First-principles data

(111) AuCu3-type ScIn3 surface (Pm-3m), 10.3 Å film; PBEsol; average nearest-neighbor distance 3.068 Å; slab thickness between the outermost nuclei 8.130 Å; shortest nearest-neighbor distance 3.017 Å
ordered Sb2Te0.25S2.75, two-dimensional structure; LDA; average nearest-neighbor distance 2.530 Å; thickness d from the bottommost to the topmost atom 5.048 Å; unit-cell parameter a 7.628 Å; lattice constant b 10.63 Å; average distance between Te and its 3 nearest neighbours 3.021 Å; average distance between S and its 3 nearest neighbours 2.670 Å
(11-20) C2 Hf1 Si1 surface (P3m1), 8.3 Å film; PBEsol; average nearest-neighbor distance 1.939 Å; slab thickness between the outermost nuclei 7.092 Å; shortest nearest-neighbor distance 1.784 Å
(111) L12 PtCu3 surface, 10.8 Å film; PBE; average nearest-neighbor distance 2.612 Å; slab thickness between the outermost nuclei 8.582 Å; shortest nearest-neighbor distance 2.597 Å
LiCoAs (P4/nmm), (001) surface, 18.2 Å film; r2SCAN; average nearest-neighbor distance 2.438 Å; slab thickness between the outermost nuclei 16.05 Å; shortest nearest-neighbor distance 2.318 Å
B2 C1 Te1 (R3m), two-dimensional structure, 1 layer; rev-vdW-DF2; average nearest-neighbor distance 1.794 Å; thickness d from the bottommost to the topmost atom 3.068 Å; unit-cell parameter a 3.070 Å
(110) B2 CoAl surface, 4.0 Å film; PBE; average nearest-neighbor distance 2.474 Å; slab thickness between the outermost nuclei 2.220 Å; shortest nearest-neighbor distance 2.474 Å
(010) ordered Ta0.5Nb0.5P surface (Pc), 4.7 Å film; PBEsol; average nearest-neighbor distance 2.481 Å; slab thickness between the outermost nuclei 3.791 Å; shortest nearest-neighbor distance 2.442 Å